Formula; Method; Remark; 0 K thermochemical threshold energy [eV]
Mo(CO)2(NH3)⁺ + CO + 2e⁻ channel in electron ionization of gas-phase Mo(CO)3(NH3); r2SCAN-D4//ωB97X-D3(BJ); "not checked against measurements; a ground state's spin is unsure"; 9.34